DFT results

orthorhombic ZnSnCaSb2 (Cmc21, no. 36) by GGA-PBEsol -> electronic density of states near the Fermi level (within about 0.2 eV) 0.200 states/eV per atom
trigonal WVAl (P3m1, no. 156) by TM -> electronic density of states near the Fermi level (within about 0.2 eV) 0.407 states/eV per atom, mean magnitude of the group velocity on the Fermi surface 3.958 10⁵ m/s
tetragonal ZnAg2Au (I-4m2, no. 119) by HSE06 hybrid DFT -> electronic density of states near the Fermi level (within about 0.2 eV) 0.236 states/eV per atom, mean magnitude of the group velocity on the Fermi surface 15.16 10⁵ m/s
orthorhombic Ga2VTa (Amm2, no. 38), biaxial ε_∥ = +1.6%, (001) plane by r2SCAN+SOC -> electronic density of states near the Fermi level (within about 0.2 eV) 0.323 states/eV per atom, mean magnitude of the group velocity on the Fermi surface 3.177 10⁵ m/s, E_strain 6.422 meV per atom, average in-plane stress (tensile positive) 4.184 GPa
tetragonal Cu3Ag5 (P4/mmm, no. 123), [110] axis strained uniaxially by -0.75% by rMS-RPBEl -> electronic density of states near the Fermi level (within about 0.2 eV) 0.273 states/eV per atom
tetragonal AlRu3Ti4 (P4/mmm, no. 123) by AM05 -> electronic density of states near the Fermi level (within about 0.2 eV) 0.636 states/eV per atom
rhombohedral Al2In3NSb4 (R3m, no. 160) by r2SCAN meta-GGA -> electronic density of states near the Fermi level (within about 0.2 eV) 0.129 states/eV per atom
orthorhombic PtZn5V2 (C222, no. 21) by HSE06 hybrid DFT -> electronic density of states near the Fermi level (within about 0.2 eV) 0.312 states/eV per atom, spin polarization near the Fermi level 8.54 %, maximum site-projected spin moment 2.252 μ_B
YPt (P63/mmc) by HSE06 hybrid DFT -> electronic density of states near the Fermi level (within about 0.2 eV) 0.338 states/eV per atom, mean magnitude of the group velocity on the Fermi surface 7.418 10⁵ m/s
tetragonal Al3Ni4Hf (P4/mmm, no. 123) by r2SCAN meta-GGA -> electronic density of states near the Fermi level (within about 0.2 eV) 0.458 states/eV per atom
HfMn3CuZn (R3m) by HSE03+SOC -> electronic density of states near the Fermi level (within about 0.2 eV) 0.683 states/eV per atom
rhombohedral Al2TeS (R3m, no. 160) by OFR2 -> electronic density of states near the Fermi level (within about 0.2 eV) 0.214 states/eV per atom, mean magnitude of the group velocity on the Fermi surface 6.021 10⁵ m/s
tetragonal Zn2Sc3Sr (P4/mmm, no. 123) by WC -> electronic density of states near the Fermi level (within about 0.2 eV) 1.395 states/eV per atom
orthorhombic MoZr2HfN4 (Pmmm, no. 47) by HSE06 hybrid DFT -> electronic density of states near the Fermi level (within about 0.2 eV) 0.297 states/eV per atom
tetragonal SnRuBa2O6 (P4/mmm, no. 123) by DFT-LDA -> electronic density of states near the Fermi level (within about 0.2 eV) 0.433 states/eV per atom
orthorhombic MgZr3 (Pmmm, no. 47), with the lattice vectors of Zr3Zn by optB86b-vdW -> electronic density of states near the Fermi level (within about 0.2 eV) 0.969 states/eV per atom
cubic Fe3V (Pm-3m, no. 221) by WC (remark: doubtful) -> electronic density of states near the Fermi level (within about 0.2 eV) 1.232 states/eV per atom, mean magnitude of the group velocity on the Fermi surface 2.818 10⁵ m/s, spin polarization near the Fermi level -23.33 %, maximum site-projected spin moment 1.556 μ_B
hexagonal Co5Cu (P-62m, no. 189) by AM05 -> electronic density of states near the Fermi level (within about 0.2 eV) 0.784 states/eV per atom, spin polarization near the Fermi level -58.64 %, maximum site-projected spin moment 1.598 μ_B
α-Ta2C by HISS -> electronic density of states near the Fermi level (within about 0.2 eV) 0.197 states/eV per atom
tetragonal PdIr (P4/mmm, no. 123) by r2SCAN meta-GGA -> electronic density of states near the Fermi level (within about 0.2 eV) 1.137 states/eV per atom, mean magnitude of the group velocity on the Fermi surface 4.286 10⁵ m/s, direction-averaged ω_p 7.823 eV, in-plane Drude plasma frequency 7.952 eV, unscreened plasma frequency along c 7.559 eV, (ρλ)_avg over directions 4.956 10⁻¹⁶ Ω m²
cubic AlCr3 (Fm-3m, no. 225), with the lattice vectors of Co3Al by WC (remark: doubtful) -> electronic density of states near the Fermi level (within about 0.2 eV) 0.696 states/eV per atom, mean magnitude of the group velocity on the Fermi surface 1.952 10⁵ m/s, spin polarization near the Fermi level -23.07 %, maximum site-projected spin moment 1.780 μ_B
orthorhombic PtRhRuV (Pmmm, no. 47) by HSE06 hybrid DFT -> electronic density of states near the Fermi level (within about 0.2 eV) 0.326 states/eV per atom, mean magnitude of the group velocity on the Fermi surface 7.471 10⁵ m/s
tetragonal V2Se (P4/nmm, no. 129) by SCAN+rVV10 -> electronic density of states near the Fermi level (within about 0.2 eV) 0.741 states/eV per atom
cubic AgPtMg2 (Fm-3m, no. 225) by GGA-PBEsol -> electronic density of states near the Fermi level (within about 0.2 eV) 0.311 states/eV per atom, mean magnitude of the group velocity on the Fermi surface 10.56 10⁵ m/s, direction-averaged ω_p 7.625 eV, (ρλ)_avg over directions 9.270 10⁻¹⁶ Ω m²